{"compound": "SiClI3 adsorbed on Si-terminated ZrSi2(021) (axes c < a < b)", "method": "rev-vdW-DF2", "remark": "some starts fell apart, so it may be short-lived", "shortest interfacial I–Zr bond, adsorbate I to surface Zr [Å]": 3.16, "length of the Cl–Si bond in the adsorbed state [Å]": 2.08, "maximum Si-I bond length within the adsorbate [Å]": 2.66}